## Mg6TeSe5 (C2/m)
PBEsol results
remark: doubtful
hole conductivity effective mass (directional harmonic mean): 0.619 m_0

## GeO (Pca21), two-dimensional structure, 1L
LDA results
hole conductivity effective mass (directional harmonic mean): 6.252 m_0

## N2S3Cl2 (P21)
r²SCAN+D4 results
hole conductivity effective mass (directional harmonic mean): 1.964 m_0

## Pb4Cd2S3Se3 (C2/m)
MS1 results
hole conductivity effective mass (directional harmonic mean): 0.246 m_0